Computed values

With rev-vdW-DF2, we obtain for an ordered monolayer of the carboxylic acid C13H23F3O2 (R-COOH → RCOO* + H*, R = 12,12,12-trifluorododecyl, H* on a surface anion) on clean rutile SnO2 (110) surface (remark: not checked against measurements; sensitive to the slab's thickness; a small difference, which magnifies errors; at one density or more, not every molecule is bonded to the surface; at one density or more, protons moved, so the layer isn't quite the equation's product) a reaction energy ΔE_r per molecule inserted into the monolayer (from 3.11 to 4.66 molecules/nm², negative if downhill) of -1.7 eV.
Calculations on a Ru-on-Zn substitution in ZnMgO2 (Pmc2_1) (an ordered alloy) with G₀W₀@r2SCAN + r2SCAN relaxation energies (remark: less sure for a partly filled d or f shell; an unsure finite-size correction; the host's gap may be too narrow; a doubtful quasiparticle; not converged with the cell's size; not checked against measurements) yield a (3+/2+) CTL above the VBM of 0.81 eV.
Calculations on C on Si's site next to Ga on Si's site in 4H-SiC (P63mc) (4H polytype, charge 0, spin 1/2, on the hexagonal site of Si and the quasi-cubic site of Si, about Cs symmetry, nucleus: C with 4 Si at 1.88 to 1.89 Å, 2.97 Å from the atom with the most spin, mean of 2 alike) with r2SCAN on HSE06 geometries (remark: in a test radical the isotropic part was over 25% off the all-electron value) yield a ¹³C isotropic hyperfine parameter a_iso of 11.5 MHz and a ¹³C anisotropic hyperfine parameter b (A∥ = a + 2b) of 6.50 MHz.
Calculations on Co in an interstitial position in fluorite CeO2 with r2SCAN yield a d_NN(Co–O) at q = +4 of 1.87 Å, a d_NN(Co–O) at q = +2 of 2.24 Å and a d_NN(Co–O) at q = +1 of 2.10 Å.
With RPBE, we obtain for magnesium solute at the Σ7 CSL symmetric tilt boundary (321)[-111] in fcc iridium (one solute atom per 0.83 nm²) (remark: only its sign in r2SCAN was checked against measurements) a Rice-Wang ΔW_sep per solute, most favorable free-surface site on either side of the fracture (< 0 embrittling) of -1.25 eV.
With r2SCAN ΔSCF on HSE06 geometries, we obtain for an O atom (bonded to 2 Si at 1.61 Å with an angle of 140°; 3.8 Å from the defect's centre; 3.5 Å into the amorphous SiO2 from the interface) at a Si dangling bond (backed by three Si, a centre of the Pb family) with added F (charge 0; 0.3 Å into the Si0.75Ge0.25 from the interface) in a stack of SiO2 on Si0.75Ge0.25(110) pseudomorphic to Si (remark: atoms' shifts narrowly missed their lab check; one small model of the interface) an O 1s BE shift vs. the same atom without the defect of -0.07 eV.
Calculations on TiB2 (P6/mmm) (AlB2-type structure, in shear on (0001) along [2-1-10], other stresses relaxed) with r2SCAN yield a bond distance r_Ti–B (bond with the largest elongation, shear strain 17.5%) of 2.606 Å, a bond distance r_Ti–B (bond with the largest elongation, shear strain 21%) of 2.662 Å, a bond distance r_Ti–B (bond with the largest elongation, shear strain 24.5%) of 2.719 Å, a bond distance r_Ti–B (bond with the largest elongation, shear strain 28%) of 2.777 Å, a bond distance r_Ti–B (bond with the largest elongation, shear strain 31.5%) of 2.838 Å and a bond distance r_Ti–B (bond with the largest elongation, shear strain 35%) of 2.898 Å.
Calculations on a Bi-on-Si substitution in low quartz (SiO2) (charge 0, spin 1/2, about C1 symmetry, nucleus: O with 1 Si at 1.62 Å and 1 Bi at 2.11 Å, with the most spin) with PBEsol on HSE06 geometries yield an isotropic ¹⁷O HFCC of -59.2 MHz, a ¹⁷O dipolar hyperfine coupling T (A∥ = a_iso + 2T) of -45.4 MHz and a local spin population from Voronoi analysis of 0.274 electrons.
Calculations on the etch step *AsH + HCl(g) → Cl (on 1 In) + *AsH-H (HCl splitting its H-Cl bond; once the site has reacted with 1 HCl) on unpassivated In0.5Ga0.5As(110) surface (1.46 nm² cell) with transition-state theory on HSE06-D3(BJ)//r2SCAN+rVV10 (remark: not checked against measurements; a barrierless path may exist; the alloy is an ordered stand-in) yield a base-10 logarithm of the reaction rate in s⁻¹ per unoccupied site, starting from the gaseous reactant at 1 Torr and 250 °C of 1.6, a base-10 logarithm of the reaction rate in s⁻¹ per unoccupied site, starting from the gaseous reactant at 1 Torr and 600 °C of 2.2, a log10 k (k in s⁻¹, reaction from the adsorbed state, 25 °C) of -2.2, a log10 k (k in s⁻¹, reaction from the adsorbed state, 250 °C) of 4.4 and a log10 k (k in s⁻¹, reaction from the adsorbed state, 600 °C) of 7.9.
Calculations on an O atom (bonded to 1 In and 2 Ga; 3.44 Å from the defect) at interstitial H (charge +1; as a hydroxyl; nearest metals In at 2.6 Å, In at 2.8 Å, In at 2.8 Å, Ga at 3.3 Å and In at 3.6 Å) in amorphous In-Ga-O with In:Ga = 2:1 with HSE06 on r2SCAN geometries (remark: such values missed their lab check; a learned potential made the glass) yield an oxygen-17 quadrupolar coupling C_Q of 5.87 MHz.
With harmonic transition-state theory on r2SCAN+rVV10//rev-vdW-DF2, we obtain for the surface reaction CHCHCH_ads → CHCHC_ads + H_ads on single-crystal Rh(100) (remark: the same calculation in rev-vdW-DF2 missed its lab check on barriers) a log10 k_fwd (s⁻¹) at 200 °C of 5.7, a log10 k_fwd (s⁻¹) at 300 °C of 7.0, a log10 k_fwd (s⁻¹) at 400 °C of 7.9 and a log10 of the reverse rate constant in s⁻¹ at 300 °C, per site at unit coverages of 7.0.
With PBEsol ΔSCF on r2SCAN+rVV10 geometries, we obtain for an F atom (in C5HF6O2; bonded to C; one of 6 alike) of reacted hexafluoroacetylacetone (enol) (split into C5HF6O2 (on Ta) and H (on Ta)) on bare θ-TaN(0001), ending in Ta (coverage 1.12 per nm²) (remark: not checked against measurements; the surface is metastable, as it has a lower form; other products may be lower) a core-level F 1s binding-energy shift (relative to F bonded to C in gaseous Hhfac, a mean over 6 such atoms, after adding the adsorbate-free surface's work function) of -2.17 eV.